Relaxed structures from a DFT study of these cases:
- a 2-atom Nb cluster on θ-TaN(0001), with a full layer of NH in the places of the next N
- a single Nb adatom on θ-TaN(0001), with a full layer of NH in the places of the next N
- a 3-atom Nb cluster on θ-TaN(0001), with a full layer of NH in the places of the next N
- a 4-atom Nb cluster on θ-TaN(0001), with a full layer of NH in the places of the next N
- a 5-atom Nb cluster on θ-TaN(0001), with a full layer of NH in the places of the next N
- a 6-atom Nb cluster on θ-TaN(0001), with a full layer of NH in the places of the next N

They can include metastable forms and reference structures, such as a clean host or a free molecule. Learned potentials proposed many of the starting structures, and made any amorphous part.

A slab (H12N48Nb5Ta48, net moment 0.7 μB), relaxed in PBEsol with the first 36 atoms held:
113
Lattice="10.1499 0 0 -5.0749 8.79 0 0 0 29.4" pbc="T T F"
Ta 0 0 2
Ta 5.075 0 2
Ta 2.537 1.465 2
Ta 7.612 1.465 2
Ta 0 2.93 2
Ta 5.075 2.93 2
Ta -2.538 4.395 2
Ta 2.537 4.395 2
Ta 0 5.86 2
Ta 5.075 5.86 2
Ta -2.538 7.325 2
Ta 2.537 7.325 2
N 3.383 0 3.44
N 8.458 0 3.44
N 0.846 1.465 3.44
N 5.921 1.465 3.44
N -1.692 2.93 3.44
N 3.383 2.93 3.44
N 0.846 4.395 3.44
N 5.921 4.395 3.44
N -1.692 5.86 3.44
N 3.383 5.86 3.44
N -4.229 7.325 3.44
N 0.846 7.325 3.44
Ta 0 0 4.88
Ta 5.075 0 4.88
Ta 2.537 1.465 4.88
Ta 7.612 1.465 4.88
Ta 0 2.93 4.88
Ta 5.075 2.93 4.88
Ta -2.538 4.395 4.88
Ta 2.537 4.395 4.88
Ta 0 5.86 4.88
Ta 5.075 5.86 4.88
Ta -2.538 7.325 4.88
Ta 2.537 7.325 4.88
N 8.458 -0.001 6.321
N 0.842 1.464 6.317
N 5.924 1.461 6.316
N -1.691 2.929 6.32
N 3.381 2.931 6.31
N 0.843 4.395 6.317
N 5.923 4.397 6.314
N -1.692 5.86 6.319
N 3.383 5.862 6.316
N -4.23 7.326 6.319
N 0.846 7.325 6.319
N -1.691 8.788 6.317
Ta 2.534 1.465 7.741
Ta 5.077 2.93 7.735
Ta 2.534 4.396 7.745
Ta 5.074 0.002 7.758
Ta 7.615 1.464 7.763
Ta -0.001 2.928 7.761
Ta -2.535 4.394 7.757
Ta 0.002 5.861 7.76
Ta 5.076 5.86 7.753
Ta -2.54 7.325 7.759
Ta 2.536 7.323 7.765
Ta 5.073 8.787 7.761
N 3.382 2.934 9.146
N 5.925 4.386 9.15
N 3.377 0 9.162
N 0.845 1.461 9.167
N 5.927 1.465 9.159
N -1.689 2.93 9.184
N 0.845 4.391 9.179
N 3.383 5.848 9.169
N -1.695 5.862 9.189
N -4.232 7.328 9.176
N 0.841 7.331 9.19
N 3.384 8.787 9.197
Ta 10.134 0.009 10.642
Ta 7.614 1.449 10.647
Ta 2.537 1.464 10.574
Ta -0.019 2.927 10.642
Ta 5.086 2.925 10.559
Ta -2.538 4.407 10.637
Ta 2.539 4.411 10.606
Ta -0.003 5.863 10.617
Ta 5.072 5.863 10.62
Ta -2.527 7.317 10.634
Ta 0.006 8.785 10.643
Ta 2.548 7.307 10.653
N 0.846 1.51 11.946
N 5.902 1.459 11.936
N 3.386 2.956 11.9
N 5.863 4.431 11.903
N -1.678 5.864 11.875
N 3.405 5.862 11.938
N 0.848 7.307 11.873
N -1.682 8.787 11.939
N 3.372 8.782 11.885
N 8.441 2.932 11.984
N 0.848 4.359 11.966
N -4.229 7.326 11.966
H 0.584 5.055 12.691
H -1.19 2.91 12.888
H -1.693 5.911 12.895
H 5.634 6.865 12.859
H 0.872 7.345 12.893
H 3.35 8.752 12.905
Nb 1.742 0.154 13.066
Nb 6.533 3.002 13.054
Nb 4.207 1.467 13.238
Nb 4.014 4.471 13.236
Nb 1.829 2.991 13.319
H 2.344 4.614 14.258
H 3.172 0.313 14.426
H 1.267 1.473 14.449
H 5.692 1.862 14.439
H 5.644 4.154 14.376
H 3.416 2.844 14.457

A slab (H12N48Nb5Ta48, net moment 3.8 μB), relaxed in r2SCAN+rVV10 with the first 36 atoms held:
113
Lattice="10.1499 0 0 -5.0749 8.79 0 0 0 29.4" pbc="T T F"
Ta 0 0 2
Ta 5.075 0 2
Ta 2.537 1.465 2
Ta 7.612 1.465 2
Ta 0 2.93 2
Ta 5.075 2.93 2
Ta -2.538 4.395 2
Ta 2.537 4.395 2
Ta 0 5.86 2
Ta 5.075 5.86 2
Ta -2.538 7.325 2
Ta 2.537 7.325 2
N 3.383 0 3.44
N 8.458 0 3.44
N 0.846 1.465 3.44
N 5.921 1.465 3.44
N -1.692 2.93 3.44
N 3.383 2.93 3.44
N 0.846 4.395 3.44
N 5.921 4.395 3.44
N -1.692 5.86 3.44
N 3.383 5.86 3.44
N -4.229 7.325 3.44
N 0.846 7.325 3.44
Ta 0 0 4.88
Ta 5.075 0 4.88
Ta 2.537 1.465 4.88
Ta 7.612 1.465 4.88
Ta 0 2.93 4.88
Ta 5.075 2.93 4.88
Ta -2.538 4.395 4.88
Ta 2.537 4.395 4.88
Ta 0 5.86 4.88
Ta 5.075 5.86 4.88
Ta -2.538 7.325 4.88
Ta 2.537 7.325 4.88
N 3.39 0.002 6.321
N 8.454 0.007 6.322
N 0.845 1.469 6.322
N 5.924 1.464 6.33
N 3.384 2.928 6.319
N 8.457 2.926 6.329
N 0.84 4.39 6.321
N 5.923 4.39 6.319
N -1.691 5.858 6.318
N 3.38 5.858 6.311
N -4.226 7.327 6.311
N 0.842 7.328 6.322
Ta 5.075 5.86 7.743
Ta -0.002 0.003 7.757
Ta 5.081 0.006 7.786
Ta 2.539 1.465 7.766
Ta 7.61 1.468 7.804
Ta -0.009 2.928 7.785
Ta 5.078 2.925 7.769
Ta -2.534 4.39 7.769
Ta 2.53 4.39 7.756
Ta -0.001 5.858 7.765
Ta -2.53 7.329 7.755
Ta 2.536 7.328 7.757
N 3.402 0.009 9.188
N 0.857 1.471 9.193
N 5.925 1.469 9.241
N 3.379 2.932 9.175
N 8.454 2.927 9.241
N 0.828 4.383 9.188
N 5.919 4.396 9.162
N -1.692 5.866 9.173
N 3.374 5.851 9.154
N -4.217 7.329 9.154
N 0.834 7.318 9.192
N 3.386 8.784 9.181
Ta 2.544 1.462 10.647
Ta 5.033 3.011 10.641
Ta 2.515 4.396 10.6
Ta 7.565 4.47 10.637
Ta -0.003 5.853 10.646
Ta 5.057 5.891 10.578
Ta -2.528 7.343 10.6
Ta 2.546 7.285 10.612
Ta -5.046 8.763 10.612
Ta 0.008 2.861 10.711
Ta 0.056 8.746 10.711
Ta 7.651 1.397 10.769
N 3.377 5.838 11.848
N -4.207 7.32 11.848
N 0.91 1.399 11.883
N 5.858 4.508 11.922
N 0.87 7.234 11.883
N 3.46 8.655 11.86
N 3.408 0.006 12.019
N 3.322 2.973 11.997
N 0.829 4.377 12.017
N -1.702 5.931 11.997
N 6.261 0.942 12.417
N 8.739 2.37 12.424
H 3.034 3.479 12.847
H 5.582 5.002 12.784
H -2.007 6.426 12.847
H 0.975 1.389 12.893
H 1.336 4.53 12.893
H 3.417 5.881 12.861
H 0.846 7.176 12.893
H 5.885 7.306 12.86
H -2.058 8.424 12.889
H 3.507 8.572 12.868
H 6.633 0.212 13.03
Nb 4.456 1.633 13.022
H -0.961 1.679 13.03
Nb 6.72 3.017 13.037
Nb -1.108 4.28 13.029
Nb 5.508 3.067 15.505
Nb 7.383 4.01 15.55

A slab (H12N48Nb5Ta48), relaxed in RPBE with the first 36 atoms held:
113
Lattice="10.1499 0 0 -5.0749 8.79 0 0 0 29.4" pbc="T T F"
Ta 0 0 2
Ta 5.075 0 2
Ta 2.537 1.465 2
Ta 7.612 1.465 2
Ta 0 2.93 2
Ta 5.075 2.93 2
Ta -2.538 4.395 2
Ta 2.537 4.395 2
Ta 0 5.86 2
Ta 5.075 5.86 2
Ta -2.538 7.325 2
Ta 2.537 7.325 2
N 3.383 0 3.44
N 8.458 0 3.44
N 0.846 1.465 3.44
N 5.921 1.465 3.44
N -1.692 2.93 3.44
N 3.383 2.93 3.44
N 0.846 4.395 3.44
N 5.921 4.395 3.44
N -1.692 5.86 3.44
N 3.383 5.86 3.44
N -4.229 7.325 3.44
N 0.846 7.325 3.44
Ta 0 0 4.88
Ta 5.075 0 4.88
Ta 2.537 1.465 4.88
Ta 7.612 1.465 4.88
Ta 0 2.93 4.88
Ta 5.075 2.93 4.88
Ta -2.538 4.395 4.88
Ta 2.537 4.395 4.88
Ta 0 5.86 4.88
Ta 5.075 5.86 4.88
Ta -2.538 7.325 4.88
Ta 2.537 7.325 4.88
N 3.389 0.002 6.342
N 8.454 0.007 6.343
N 0.845 1.469 6.344
N 3.384 2.928 6.34
N 0.84 4.391 6.342
N 5.923 4.39 6.34
N -1.691 5.858 6.34
N 3.38 5.858 6.332
N -4.226 7.327 6.332
N 0.842 7.328 6.344
N 5.924 1.463 6.351
N 8.458 2.926 6.351
Ta -0.003 0.003 7.8
Ta 5.08 0.006 7.831
Ta 2.539 1.465 7.811
Ta -0.008 2.928 7.831
Ta 5.078 2.924 7.813
Ta -2.534 4.389 7.813
Ta 2.531 4.39 7.799
Ta -0.002 5.859 7.81
Ta 5.075 5.859 7.785
Ta -2.53 7.328 7.799
Ta 2.536 7.329 7.8
Ta 7.611 1.468 7.85
N 3.381 2.933 9.237
N 5.921 4.395 9.226
N -1.693 5.864 9.237
N 3.374 5.85 9.217
N -4.216 7.328 9.217
N 3.387 8.784 9.244
N 3.401 0.01 9.253
N 0.858 1.473 9.26
N 5.926 1.469 9.302
N 8.452 2.927 9.302
N 0.828 4.384 9.253
N 0.832 7.319 9.26
Ta 2.55 1.464 10.738
Ta 5.043 3.001 10.729
Ta 2.517 4.393 10.684
Ta 7.566 4.458 10.729
Ta -0.006 5.849 10.738
Ta 5.06 5.886 10.66
Ta -2.525 7.341 10.684
Ta 2.545 7.288 10.692
Ta -5.047 8.765 10.692
Ta 0.001 2.864 10.81
Ta 0.056 8.756 10.81
Ta 7.645 1.408 10.88
N 3.376 5.84 11.946
N -4.208 7.321 11.947
N 0.913 1.396 11.989
N 5.855 4.508 12.037
N 0.872 7.232 11.989
N 3.464 8.649 11.966
N 3.408 0.004 12.138
N 3.329 2.98 12.112
N 0.83 4.375 12.137
N -1.708 5.931 12.113
N 6.267 0.93 12.571
N 8.748 2.362 12.571
H 5.578 4.988 12.914
H 0.974 1.369 13.004
H 3.063 3.488 12.976
H 1.356 4.52 13.009
H 3.416 5.881 12.964
H -2.015 6.416 12.976
H 0.864 7.166 13.004
H 5.886 7.307 12.964
H -2.055 8.41 13.009
H 3.521 8.55 12.977
H 6.644 0.199 13.19
Nb 4.455 1.638 13.169
H -0.957 1.671 13.19
Nb 6.713 3.022 13.187
Nb -1.109 4.285 13.169
Nb 5.495 3.009 15.7
Nb 7.336 4.068 15.701

A slab (H12N48Nb6Ta48), relaxed in PBEsol with the first 36 atoms held:
114
Lattice="10.1499 0 0 -5.0749 8.79 0 0 0 29.4" pbc="T T F"
Ta 0 0 2
Ta 5.075 0 2
Ta 2.537 1.465 2
Ta 7.612 1.465 2
Ta 0 2.93 2
Ta 5.075 2.93 2
Ta -2.538 4.395 2
Ta 2.537 4.395 2
Ta 0 5.86 2
Ta 5.075 5.86 2
Ta -2.538 7.325 2
Ta 2.537 7.325 2
N 3.383 0 3.44
N 8.458 0 3.44
N 0.846 1.465 3.44
N 5.921 1.465 3.44
N -1.692 2.93 3.44
N 3.383 2.93 3.44
N 0.846 4.395 3.44
N 5.921 4.395 3.44
N -1.692 5.86 3.44
N 3.383 5.86 3.44
N -4.229 7.325 3.44
N 0.846 7.325 3.44
Ta 0 0 4.88
Ta 5.075 0 4.88
Ta 2.537 1.465 4.88
Ta 7.612 1.465 4.88
Ta 0 2.93 4.88
Ta 5.075 2.93 4.88
Ta -2.538 4.395 4.88
Ta 2.537 4.395 4.88
Ta 0 5.86 4.88
Ta 5.075 5.86 4.88
Ta -2.538 7.325 4.88
Ta 2.537 7.325 4.88
N 0.844 1.462 6.314
N 5.921 1.464 6.313
N 3.382 2.931 6.314
N 8.457 2.928 6.311
N 0.846 4.397 6.315
N 5.919 4.395 6.313
N -1.692 5.861 6.315
N 3.382 5.861 6.316
N -4.23 7.325 6.317
N 0.847 7.323 6.316
N -1.692 8.788 6.313
N 3.383 8.788 6.317
Ta 5.076 0 7.749
Ta 2.536 1.465 7.749
Ta -0.001 2.931 7.746
Ta 5.073 2.931 7.749
Ta 7.611 4.396 7.749
Ta 7.614 1.463 7.752
Ta 2.537 4.398 7.757
Ta 0 5.862 7.76
Ta 5.074 5.862 7.755
Ta -2.537 7.326 7.758
Ta 2.538 7.326 7.764
Ta -5.075 8.789 7.762
N 3.379 0.003 9.165
N 0.846 1.454 9.169
N 5.926 1.468 9.174
N 3.387 2.936 9.178
N 8.452 2.925 9.159
N 0.854 4.408 9.177
N 5.915 4.393 9.167
N -1.696 5.862 9.178
N 3.375 5.863 9.186
N -4.227 7.337 9.191
N 0.854 7.324 9.183
N 3.387 8.786 9.198
Ta 5.076 0.001 10.589
Ta 2.518 1.47 10.59
Ta 7.611 1.461 10.63
Ta 0.001 2.933 10.579
Ta 5.083 2.929 10.624
Ta 2.534 4.401 10.648
Ta 7.6 4.375 10.593
Ta 5.073 5.867 10.604
Ta -2.533 7.312 10.645
Ta 2.524 7.31 10.637
Ta 0.005 5.851 10.651
Ta -5.068 8.782 10.667
N 3.384 0.084 11.881
N 5.915 1.449 11.894
N 0.808 1.544 11.936
N -1.662 2.956 11.906
N 0.823 4.363 11.875
N 5.914 4.435 11.922
N -1.687 5.804 11.92
N 0.783 7.353 11.943
N 8.49 0.082 12.049
N 3.421 2.96 12.001
N 3.427 5.853 11.965
N -4.194 7.31 11.96
H 3.085 2.164 12.644
H 4.063 0.206 12.735
H -2.151 5.246 12.723
H 2.99 8.136 12.683
H 1.191 1.976 12.847
H -1.107 3.272 12.778
H 5.746 1.097 12.884
H 0.647 4.359 12.901
H 6.115 4.933 12.859
H 3.799 6.189 12.923
H 5.632 6.985 12.915
H 1.102 7.491 12.934
Nb 7.927 1.719 13.575
Nb 5.037 3.274 13.561
Nb 3.001 4.37 13.61
Nb -2.603 8.074 13.625
Nb -0.203 0.626 13.685
Nb -0.929 6.593 13.754

A slab (H12N48Nb6Ta48, net moment 0.4 μB), relaxed in PBEsol with the first 36 atoms held:
114
Lattice="10.1499 0 0 -5.0749 8.79 0 0 0 29.4" pbc="T T F"
Ta 0 0 2
Ta 5.075 0 2
Ta 2.537 1.465 2
Ta 7.612 1.465 2
Ta 0 2.93 2
Ta 5.075 2.93 2
Ta -2.538 4.395 2
Ta 2.537 4.395 2
Ta 0 5.86 2
Ta 5.075 5.86 2
Ta -2.538 7.325 2
Ta 2.537 7.325 2
N 3.383 0 3.44
N 8.458 0 3.44
N 0.846 1.465 3.44
N 5.921 1.465 3.44
N -1.692 2.93 3.44
N 3.383 2.93 3.44
N 0.846 4.395 3.44
N 5.921 4.395 3.44
N -1.692 5.86 3.44
N 3.383 5.86 3.44
N -4.229 7.325 3.44
N 0.846 7.325 3.44
Ta 0 0 4.88
Ta 5.075 0 4.88
Ta 2.537 1.465 4.88
Ta 7.612 1.465 4.88
Ta 0 2.93 4.88
Ta 5.075 2.93 4.88
Ta -2.538 4.395 4.88
Ta 2.537 4.395 4.88
Ta 0 5.86 4.88
Ta 5.075 5.86 4.88
Ta -2.538 7.325 4.88
Ta 2.537 7.325 4.88
N 3.383 -0.001 6.315
N 0.844 1.463 6.316
N 5.921 1.465 6.315
N -1.692 2.929 6.313
N 3.383 2.932 6.315
N 0.847 4.397 6.317
N 5.92 4.396 6.315
N -1.691 5.862 6.316
N 3.383 5.861 6.318
N -4.229 7.326 6.319
N 0.848 7.324 6.317
N 3.384 8.789 6.319
Ta 5.076 0 7.749
Ta -0.001 2.931 7.747
Ta 2.536 1.466 7.751
Ta 7.614 1.463 7.753
Ta 5.074 2.932 7.75
Ta 2.538 4.398 7.757
Ta 7.611 4.396 7.75
Ta 0 5.862 7.761
Ta 5.074 5.863 7.756
Ta -2.537 7.326 7.758
Ta 2.539 7.326 7.765
Ta -5.075 8.789 7.763
N 3.378 0.003 9.167
N 0.845 1.453 9.171
N 5.925 1.467 9.174
N 3.387 2.935 9.179
N 8.453 2.925 9.161
N 0.853 4.407 9.177
N 5.915 4.393 9.169
N -1.697 5.863 9.178
N 3.374 5.863 9.187
N -4.226 7.336 9.192
N 0.855 7.324 9.184
N 3.386 8.786 9.199
Ta 5.075 0 10.59
Ta 2.518 1.47 10.593
Ta 7.611 1.459 10.632
Ta 0.001 2.932 10.582
Ta 5.084 2.929 10.626
Ta 2.534 4.4 10.649
Ta 7.6 4.375 10.595
Ta 5.072 5.867 10.607
Ta -2.532 7.311 10.648
Ta 2.522 7.31 10.638
Ta 0.005 5.85 10.651
Ta -5.07 8.781 10.669
N 3.383 0.083 11.888
N 5.913 1.447 11.89
N 0.806 1.541 11.94
N -1.664 2.955 11.913
N 0.824 4.363 11.873
N 5.911 4.437 11.926
N -1.684 5.804 11.925
N 0.784 7.352 11.943
N 8.488 0.083 12.048
N 3.421 2.959 12.003
N 3.425 5.851 11.967
N -4.194 7.309 11.963
H 3.087 2.165 12.648
H 4.065 0.205 12.735
H -2.148 5.241 12.723
H 2.988 8.145 12.693
H 1.2 1.96 12.848
H -1.092 3.266 12.772
H 5.754 1.101 12.883
H 0.657 4.369 12.9
H 6.135 4.93 12.857
H 3.794 6.194 12.921
H 5.629 6.984 12.916
H 1.098 7.491 12.934
Nb 7.919 1.721 13.58
Nb 5.037 3.277 13.565
Nb 2.997 4.367 13.615
Nb -2.606 8.065 13.628
Nb -0.212 0.621 13.685
Nb -0.93 6.587 13.762

A slab (H12N48Nb6Ta48), relaxed in PBEsol with the first 36 atoms held:
114
Lattice="10.1499 0 0 -5.0749 8.79 0 0 0 29.4" pbc="T T F"
Ta 0 0 2
Ta 5.075 0 2
Ta 2.537 1.465 2
Ta 7.612 1.465 2
Ta 0 2.93 2
Ta 5.075 2.93 2
Ta -2.538 4.395 2
Ta 2.537 4.395 2
Ta 0 5.86 2
Ta 5.075 5.86 2
Ta -2.538 7.325 2
Ta 2.537 7.325 2
N 3.383 0 3.44
N 8.458 0 3.44
N 0.846 1.465 3.44
N 5.921 1.465 3.44
N -1.692 2.93 3.44
N 3.383 2.93 3.44
N 0.846 4.395 3.44
N 5.921 4.395 3.44
N -1.692 5.86 3.44
N 3.383 5.86 3.44
N -4.229 7.325 3.44
N 0.846 7.325 3.44
Ta 0 0 4.88
Ta 5.075 0 4.88
Ta 2.537 1.465 4.88
Ta 7.612 1.465 4.88
Ta 0 2.93 4.88
Ta 5.075 2.93 4.88
Ta -2.538 4.395 4.88
Ta 2.537 4.395 4.88
Ta 0 5.86 4.88
Ta 5.075 5.86 4.88
Ta -2.538 7.325 4.88
Ta 2.537 7.325 4.88
N 0.845 1.464 6.308
N 5.919 1.465 6.31
N -1.692 2.93 6.308
N 3.381 2.935 6.312
N 0.85 4.396 6.316
N 5.917 4.4 6.313
N -1.69 5.86 6.31
N 3.383 5.861 6.32
N 0.848 7.324 6.315
N 5.919 7.321 6.314
N -1.69 8.789 6.309
N 3.382 8.787 6.313
Ta 2.538 1.465 7.747
Ta 7.611 1.463 7.748
Ta 7.61 4.395 7.749
Ta 5.076 0 7.753
Ta 0.002 2.929 7.751
Ta 5.071 2.934 7.753
Ta 2.538 4.402 7.772
Ta 0.003 5.858 7.758
Ta 5.069 5.862 7.774
Ta -2.537 7.321 7.753
Ta 2.537 7.325 7.762
Ta 5.077 8.785 7.751
N 8.464 0.003 9.161
N 0.842 1.452 9.152
N 5.913 1.472 9.16
N 3.38 2.941 9.169
N 8.454 2.918 9.152
N 0.854 4.394 9.178
N 5.909 4.403 9.172
N -1.679 5.86 9.162
N 3.373 5.878 9.218
N 0.844 7.322 9.177
N 5.924 7.315 9.173
N -1.68 8.783 9.157
Ta 5.056 0.018 10.627
Ta 2.536 1.452 10.59
Ta 7.597 1.496 10.612
Ta 0.003 2.919 10.599
Ta 5.078 2.926 10.604
Ta -2.531 4.39 10.593
Ta -0.01 5.842 10.63
Ta -2.532 7.314 10.607
Ta 2.506 7.389 10.614
Ta -5.048 8.787 10.608
Ta 2.556 4.37 10.681
Ta 5.082 5.831 10.697
N 3.353 0.004 11.848
N 0.861 1.473 11.834
N -1.679 2.95 11.838
N 3.388 2.851 11.85
N 5.917 1.469 11.941
N 5.987 4.348 11.856
N -1.713 5.843 11.85
N 8.582 0.225 12.001
N 0.819 4.335 11.967
N -4.211 7.332 11.974
N 0.551 7.33 12.134
N 3.681 5.397 12.38
H -0.32 7.315 12.719
H 9.003 0.866 12.763
H 5.617 1.965 12.804
H 0.507 3.846 12.83
H -3.576 7.422 12.79
H 3.374 0.102 12.869
H 0.885 1.422 12.858
H 3.337 2.77 12.868
H 8.41 2.938 12.862
H 6.065 4.342 12.876
H -1.733 5.759 12.869
H 4.06 4.639 12.983
Nb 1.794 5.916 13.03
Nb 4.109 7.366 13.114
Nb 1.759 8.74 13.252
Nb 3.812 8.595 15.439
Nb 2.141 6.797 15.459
Nb 6.565 0.403 15.711

A slab (H12N48Nb6Ta48), relaxed in PBEsol with the first 36 atoms held:
114
Lattice="10.1499 0 0 -5.0749 8.79 0 0 0 29.4" pbc="T T F"
Ta 0 0 2
Ta 5.075 0 2
Ta 2.537 1.465 2
Ta 7.612 1.465 2
Ta 0 2.93 2
Ta 5.075 2.93 2
Ta -2.538 4.395 2
Ta 2.537 4.395 2
Ta 0 5.86 2
Ta 5.075 5.86 2
Ta -2.538 7.325 2
Ta 2.537 7.325 2
N 3.383 0 3.44
N 8.458 0 3.44
N 0.846 1.465 3.44
N 5.921 1.465 3.44
N -1.692 2.93 3.44
N 3.383 2.93 3.44
N 0.846 4.395 3.44
N 5.921 4.395 3.44
N -1.692 5.86 3.44
N 3.383 5.86 3.44
N -4.229 7.325 3.44
N 0.846 7.325 3.44
Ta 0 0 4.88
Ta 5.075 0 4.88
Ta 2.537 1.465 4.88
Ta 7.612 1.465 4.88
Ta 0 2.93 4.88
Ta 5.075 2.93 4.88
Ta -2.538 4.395 4.88
Ta 2.537 4.395 4.88
Ta 0 5.86 4.88
Ta 5.075 5.86 4.88
Ta -2.538 7.325 4.88
Ta 2.537 7.325 4.88
N 3.382 0 6.31
N 0.843 1.468 6.314
N 5.919 1.463 6.307
N -1.687 2.929 6.313
N 3.38 2.931 6.313
N 0.846 4.395 6.319
N 5.922 4.395 6.307
N -1.687 5.86 6.312
N 3.38 5.858 6.313
N -4.231 7.326 6.307
N 0.843 7.321 6.314
N 3.382 8.789 6.31
Ta 7.612 1.466 7.75
Ta 5.074 2.93 7.745
Ta 5.074 5.86 7.745
Ta -2.538 7.324 7.749
Ta 10.146 0.003 7.754
Ta 2.532 1.466 7.756
Ta 0.006 2.935 7.774
Ta -2.531 4.395 7.751
Ta 2.536 4.395 7.764
Ta 0.006 5.855 7.774
Ta 2.532 7.325 7.755
Ta -0.004 8.788 7.754
N 3.372 0.013 9.16
N 0.835 1.472 9.174
N 5.913 1.472 9.151
N -1.683 2.933 9.17
N 3.384 2.925 9.161
N 0.866 4.395 9.218
N 5.937 4.395 9.151
N -1.683 5.857 9.171
N 3.384 5.865 9.162
N 0.835 7.318 9.173
N 5.912 7.318 9.151
N 3.371 8.776 9.161
Ta 5.055 0.003 10.608
Ta 2.521 1.452 10.623
Ta 7.6 1.454 10.598
Ta 5.117 2.929 10.592
Ta 2.64 4.395 10.628
Ta 7.604 4.395 10.606
Ta 5.117 5.861 10.592
Ta -2.55 7.336 10.597
Ta 2.52 7.337 10.622
Ta 5.055 8.788 10.608
Ta -0.038 2.935 10.679
Ta -0.038 5.855 10.679
N 5.918 1.447 11.848
N -4.232 7.342 11.848
N 8.453 0.007 11.85
N 8.383 2.892 11.857
N 5.873 4.394 11.944
N -1.767 5.896 11.856
N -1.698 8.782 11.851
N 0.814 1.435 11.972
N 3.474 2.819 11.98
N 3.473 5.969 11.978
N 0.813 7.354 11.972
N 0.295 4.395 12.35
H 4.096 2.238 12.632
H 4.098 6.549 12.627
H 6.578 4.395 12.704
H 0.574 0.904 12.833
H 0.576 7.888 12.832
H 8.416 0.015 12.873
H 5.992 1.51 12.871
H 8.359 2.802 12.876
H -0.583 4.395 12.904
H -1.792 5.989 12.874
H -4.158 7.281 12.871
H -1.733 8.772 12.873
Nb 1.734 3.041 13.077
Nb 1.734 5.75 13.077
Nb 4.156 4.394 13.45
Nb 1.706 4.396 15.489
Nb 3.734 3.117 15.615
Nb 3.729 5.68 15.611

A slab (H12N48Nb6Ta48), relaxed in PBEsol with the first 36 atoms held:
114
Lattice="10.1499 0 0 -5.0749 8.79 0 0 0 29.4" pbc="T T F"
Ta 0 0 2
Ta 5.075 0 2
Ta 2.537 1.465 2
Ta 7.612 1.465 2
Ta 0 2.93 2
Ta 5.075 2.93 2
Ta -2.538 4.395 2
Ta 2.537 4.395 2
Ta 0 5.86 2
Ta 5.075 5.86 2
Ta -2.538 7.325 2
Ta 2.537 7.325 2
N 3.383 0 3.44
N 8.458 0 3.44
N 0.846 1.465 3.44
N 5.921 1.465 3.44
N -1.692 2.93 3.44
N 3.383 2.93 3.44
N 0.846 4.395 3.44
N 5.921 4.395 3.44
N -1.692 5.86 3.44
N 3.383 5.86 3.44
N -4.229 7.325 3.44
N 0.846 7.325 3.44
Ta 0 0 4.88
Ta 5.075 0 4.88
Ta 2.537 1.465 4.88
Ta 7.612 1.465 4.88
Ta 0 2.93 4.88
Ta 5.075 2.93 4.88
Ta -2.538 4.395 4.88
Ta 2.537 4.395 4.88
Ta 0 5.86 4.88
Ta 5.075 5.86 4.88
Ta -2.538 7.325 4.88
Ta 2.537 7.325 4.88
N 3.382 0 6.309
N 8.459 0 6.31
N 0.846 1.466 6.311
N 5.921 1.466 6.309
N -1.691 2.929 6.311
N 3.383 2.93 6.31
N 0.845 4.394 6.311
N 5.919 4.396 6.311
N -1.693 5.859 6.311
N 3.384 5.86 6.311
N 0.846 7.324 6.308
N 5.92 7.324 6.311
Ta 5.075 -0.001 7.742
Ta 0.001 0 7.76
Ta 2.539 1.466 7.756
Ta 7.613 1.463 7.756
Ta 0 2.931 7.76
Ta 5.072 2.929 7.756
Ta 2.536 4.396 7.758
Ta 7.611 4.394 7.76
Ta -0.003 5.86 7.755
Ta 5.074 5.86 7.76
Ta -2.536 7.323 7.756
Ta 2.538 7.327 7.755
N 5.924 1.467 9.148
N 0.849 7.319 9.146
N -1.696 8.788 9.148
N 8.459 0 9.167
N 0.858 1.467 9.175
N 3.384 2.929 9.165
N 8.451 2.919 9.174
N 0.836 4.406 9.172
N 5.912 4.385 9.174
N -1.693 5.859 9.167
N 3.378 5.873 9.172
N -4.216 7.326 9.175
Ta 0.013 0.002 10.612
Ta 2.527 1.465 10.631
Ta 7.622 1.474 10.635
Ta 0 2.93 10.63
Ta 5.08 2.939 10.63
Ta 2.53 4.408 10.61
Ta 7.603 4.384 10.612
Ta 0.002 5.853 10.631
Ta 5.074 5.86 10.63
Ta -2.551 7.321 10.635
Ta 2.543 7.319 10.631
Ta 0.001 8.788 10.572
N 0.829 1.463 11.866
N 5.931 1.462 11.937
N -1.685 2.95 11.867
N 3.368 2.957 11.943
N 0.859 4.383 11.861
N 5.931 4.408 11.866
N 3.387 5.843 11.862
N 0.839 7.337 11.908
N 5.9 7.329 11.867
N -1.694 8.78 11.937
N -1.687 5.866 11.959
N 3.376 8.789 11.959
H 9.146 0.009 12.728
H -2.043 5.269 12.728
H 3.076 3.465 12.803
H 0.886 1.477 12.888
H 8.45 2.905 12.889
H 0.843 4.402 12.883
H 5.891 4.365 12.888
H 3.38 5.865 12.883
H -4.203 7.321 12.889
Nb 4.262 1.408 13.132
Nb 6.67 0.005 13.188
Nb -0.802 7.411 13.189
H 0.97 7.108 14.137
H 7.321 0.099 15.175
H -1.209 6.893 15.175
Nb 3.598 0.1 15.488
Nb 5.725 1.328 15.488
Nb 0.611 7.73 15.807
